First-principles data

Task: estimate the TM result for In₂Al₂N₃P(112̄0) (P3m1, trigonal) (8.5 Å film).
Answer: theoretical lowest direct bandgap 0.471 eV

Q: What does HSE06 hybrid DFT give for PbGeO₄ (Pnc2, orthorhombic)?
A: The theoretical electronic band gap is 1.4 eV.

Task: estimate the DFT-LDA result for a neutral Zr-on-Hf antisite (site 2 of 4) in a sheet of Hf4ZrSe8Te2 (30-atom cell) (remark: doubtful: the cell may not be fully relaxed).
Answer: ionisation energy 5.3 eV

Task: estimate the PBEsol+DMFT result for Mo₃Cr (P4/mmm, tetragonal).
Answer: maximum long-time d-shell magnetic moment in the paramagnetic phase 0.195 μB, max. d-shell μ_inst 1.943 μB and quasiparticle mass renormalization 1.183

Q: What does HSE06 hybrid DFT give for a substitutional Bi impurity at the Sn site in SnGe₅Se₅Te (P3m1, trigonal) (1 in 4)?
A: The theoretical largest gap near EF is 0.355 eV and the theoretical HOMO-LUMO gap is 0.000 eV.

Q: What does HSE06 hybrid DFT give for the (110) surface of ScAg8 (I4/mmm) (18.3 Å film)?
A: The DOS near EF (about ±0.2 eV) is 0.383 states/eV per atom.

As measured, ScCuO2 (phase not stated) has an optical gap of 3.3 eV.
Task: estimate the DD-r2SCANH result for 2H-ScCuO₂ (P6₃/mmc, hexagonal).
Answer: theoretical largest gap near EF 3.972 eV and theoretical HOMO-LUMO gap 3.972 eV

Q: What does TASK give for the (010) surface of LiSeAsS (Cm) (7.9 Å film)?
A: The theoretical electronic band gap is 1.1 eV.

Task: estimate the r2SCAN meta-GGA result for CrIr₃(311) (Pm3̄m, cubic) (3.4 Å film) (remark: doubtful).
Answer: E_vac − EF 4.7 eV

Q: What does DFT (PBEsol) give for BaCuBSe₃(001) (C2/m, monoclinic) (21.2 Å film)?
A: The electron affinity (EA) is 3.7 eV.

Q: What does MS-PBEl give for As substituting for Si (site 2 of 2) in LaThPt4Si4 (C2/m) (1 in 12) (remark: doubtful: it includes the strain energy of another functional's geometry)?
A: The energy of substitution is -0.1 eV.

Task: estimate the MS-PBEl result for a sheet of Sb2Te5 (C2/m) (3 layers).
Answer: electron affinity (EA) 4.4 eV

Task: estimate the r2SCAN meta-GGA result for Ba2NiF6 (P-3m1).
Answer: ΔHf -3.6 eV atom⁻¹

Q: What does r2SCAN meta-GGA give for MgBeSn₂As₄ (I4̄, tetragonal)?
A: The stiffness matrix element C33 is 96.59 GPa, the stiffness matrix element C44 is 43.29 GPa, the VRH Poisson's ratio is 0.267, the vL (polycrystal) is 4.692 km/s, the S-wave velocity of the polycrystalline material is 2.646 km/s and the elastic-constant Debye temperature TD is 300.4 K.

Task: estimate the DFT (PBEsol) result for Sr₂Pt₄Si₃(100) (I4̄m2, tetragonal) (4.1 Å film).
Answer: surface energy σ 1.2 J m-2

Task: estimate the DFT (PBEsol) result for a film with its surfaces parallel to the (112̄0) planes of TiCoAl₂ (about 8 Å thick (on the ordered crystal's own axes), with Cu for the outermost Al).
Answer: E_vac − EF 3.9 eV

Q: What does r2SCAN meta-GGA give for Cd substituting for Hg in CuHgF5 (C2/m) (1 in 4)?
A: The lattice parameter a is 7.533 Å, the lattice parameter b is 8.017 Å, the lattice parameter c is 3.784 Å, the avg. dopant–NN distance (6 neighbors) is 2.226 Å and the ΔV_atom/V_atom is -1.144 %.

Task: estimate the DFT-LDA result for SbGaS₂Te(010) (Cc, monoclinic) (18.6 Å film).
Answer: electron affinity (EA) 4.4 eV

Q: What does r2SCAN meta-GGA give for a neutral Ti-on-Ir antisite in TiIrP (Pnma) (24-atom cell)?
A: The DOS near EF (about ±0.4 eV) is 0.486 states/eV per atom.

Q: What does r2SCAN+SOC give for a neutral Pd vacancy (site 2 of 4) in Mg₂TaPd₉ (P4/mmm, tetragonal) (24-atom cell, from the pure elements) (remark: doubtful: it includes the strain energy of another functional's geometry)?
A: The E_f is 1.3 eV.

Q: What does r2SCAN meta-GGA give for KRb₃AuBr₂Cl (Pm, monoclinic)?
A: The ΔHf is -1.6 eV atom⁻¹.

Task: estimate the DFT (PBEsol) result for a substitutional Zn impurity at the Al site in BaCaCuAl (R3m, rhombohedral) (1 in 7).
Answer: energy of substitution 0.0 eV

Q: What does DFT (PBEsol) give for neutral antisite Zr on the Te sublattice (site 2 of 2) in Zr₂Te (C2/m, monoclinic) (36-atom cell)?
A: The DOS near EF (about ±0.4 eV) is 0.968 states/eV per atom.

Task: estimate the LAK result for a neutral O interstitial in SnGe₄SiN₈ (F4̄3m, cubic) (28-atom cell).
Answer: theoretical largest gap near EF 2.076 eV and theoretical HOMO-LUMO gap 2.076 eV